With r²SCAN+U, we obtain for SrVO3 (P4/mbm) a modulus of the vanadium nuclear quadrupole coupling e²Qq/h of 3.82 MHz and a highest-frequency V NQR line of 0.797 MHz. With r²SCAN+rVV10, we obtain for monoclinic ZrTeS2 (#11) a density of states effective mass of holes of 1.4 m_e, a NV (300 K) of 4e+19 cm^-3 and a valence-band separation Ev1 − Ev2 of 0.28 eV. With r²SCAN, we obtain for orthorhombic La2MgIr2Al (#72) an electron occupation of the 5d subshell per lanthanum atom of 2.2, a barycentre of the filled part of the La 5d band referenced to the Fermi energy of -2.37 eV, an electron occupation of the 4f subshell per lanthanum atom of 0.2, a barycentre of the filled part of the La 4f band referenced to the Fermi energy of -1.88 eV, an electron occupation of the 5d subshell per iridium atom of 8.2 and a barycentre of the filled part of the Ir 5d band referenced to the Fermi energy of -2.62 eV. With r²SCAN+rVV10, we obtain for monoclinic Ce4MnBr5 (#12) an electric field gradient Vzz at Mn of -11.8 ×10²¹ V/m², a Mn quadrupolar asymmetry parameter ηQ of 0.94, a modulus of the manganese nuclear quadrupole coupling e²Qq/h of 94.2 MHz and a highest-frequency Mn NQR line of 25.1 MHz. Calculations on monoclinic Na3Cr2VO6 (#12) with HSE yield a computed VBM–CBM gap of 2.82 eV. With r²SCAN, we obtain for CmO(OH) (P21/m) an energy above the ground-state hull of 0.0 meV atom⁻¹, an atomization energy per atom of 5.60 eV/atom, a mass per unit volume of 9.46 g cm⁻³, a total magnetization of 0.00 μB per formula unit and a heat of formation with spin-orbit effects included of -2.632 eV/atom. With r²SCAN, we obtain for the Mössbauer hyperfine parameters of 155Gd in hexagonal Gd4NS3Cl3 (#186) an average isomer shift relative to the SmPd3 source of 0.56 mm/s. Calculations on the Mössbauer hyperfine parameters of 237Np in fluorite neptunium(IV) oxide with r²SCAN yield an isomer shift at Np nuclei (NpAl2 standard) of -4 mm/s and a Np quadrupole interaction eQV_zz of 0.00 mm/s. Calculations on orthorhombic VCr3 (#63) with r²SCAN yield a mean net atomic charge of V from Bader analysis of 0.47 e and a mean net atomic charge of Cr from Bader analysis of -0.16 e. With r²SCAN, we obtain for bradaczekite (NaCu4(AsO4)3) a minimum As–O interatomic distance of 1.68 Å, a minimum Cu–O interatomic distance of 1.90 Å and a minimum Na–O interatomic distance of 2.48 Å. With r²SCAN, we obtain for filled skutterudite Co4SnSb12 an avg. Bader vol. (Co) of 13.5 Å3, an avg. Bader vol. (Sn) of 24.4 Å3 and an avg. Bader vol. (Sb) of 25.3 Å3. Calculations on hexagonal ZrZnSi (#187) with r²SCAN yield an avg. Bader vol. (Zr) of 14.9 Å3, an avg. Bader vol. (Zn) of 15.8 Å3 and an avg. Bader vol. (Si) of 19.1 Å3.